MnS (R-3m, #166), substitutional cadmium on the manganese site (Cd_Mn), 1 in 14 by SevenNet-l3i5 (machine-learned potential) → energy of substitution 0.5 eV
Pt3Zn3Al2 (Pm), Si substituting for Al (12-fold site), 1 in 8 by r2SCAN → energy of substitution 1.1 eV
AlGaInAs3 (Cm, #8), substitutional magnesium on the gallium site (Mg_Ga) (site 2 of 2), 1 in 6 by PBE (remark: doubtful: it includes the strain energy of another functional's geometry) → energy of substitution 0.2 eV
luzonite-type Ga0.75In0.25P (P-43m, #215), substitutional zinc on the gallium site (Zn_Ga), 1 in 12 by PBE+D4 (remark: doubtful: it includes the strain energy of another functional's geometry) → energy of substitution 0.8 eV
Ir3RhO8 (Cmmm, #65), substitutional indium on the iridium site (In_Ir) (site 2 of 2), 1 in 6 by PET-MAD-S 1.6 (machine-learned potential) → energy of substitution -1.0 eV
Mo4S3Se5 (P3m1), V substituting for Mo (site 2 of 4), 1 in 12 by PBEsol (remark: doubtful: it includes the strain energy of another functional's geometry) → energy of substitution -0.1 eV
zinc-blende GaP (F-43m), As substituting for P, 1 in 16 by PBE+D3(BJ) → energy of substitution 0.2 eV
Mo3WGe4Si4 (P4mm, #99), substitutional bismuth on the silicon site (Bi_Si) (next to 3 Ge, 3 Mo, 2 Si and 2 W), 1 in 8 by revTPSS (remark: doubtful: it includes the strain energy of another functional's geometry) → energy of substitution 3.4 eV
Al3As2Sb (Imm2, #44), substitutional tin on the antimony site (Sn_Sb), 1 in 5 by AM05 (remark: doubtful: it includes the strain energy of another functional's geometry) → energy of substitution 1.3 eV
MoNbZr2N4 (Pmm2, #25), substitutional tantalum on the niobium site (Ta_Nb), 1 in 4 by r2SCAN+rVV10 → energy of substitution 0.2 eV
Na2Li2Ba3SrH12 (P-4m2), Mg substituting for Li, 1 in 4 by PBE → energy of substitution 0.8 eV
SnBa2O4 (Pbam, #55), substitutional indium on the tin site (In_Sn), 1 in 4 by PBE → energy of substitution 1.9 eV